mBEEF gives a neutral Sb vacancy in SbSe (C2/m) (36-atom cell, Sb-rich) (remark: doubtful: it includes the strain energy of another functional's geometry) a formation energy E_f of 0.5 eV.